According to SevenNet-l3i5+D3(BJ) (machine-learned potential), monoclinic In2Al2As2PSb (#8) has an alloy formation enthalpy from the Cm parent compounds In2Al2P3Sb and In2Al2As3Sb of -1.490 meV atom⁻¹.